crystal  space group  system  functional  result
orthorhombic EuAg2Sn3Sb  No. 62  -  PBE+U  largest atomic spin magnetic moment 6.750 μ_B
tetragonal lithium manganese arsenate  No. 82  uniaxial ε_[001] = +1.6%, ε_⊥ = 0  DFT-PBE  largest atomic spin magnetic moment 4.426 μ_B; energy relative to the unstrained structure 0.447 meV/atom; uniaxial tensile stress (negative in compression) 1.006 GPa
cubic Mo3Mn2NiB  No. 227  -  DFT-PBE  largest atomic spin magnetic moment 0.000 μ_B
orthorhombic MnV3O6F2  No. 38  -  DFT (r2SCAN)  largest atomic spin magnetic moment 3.950 μ_B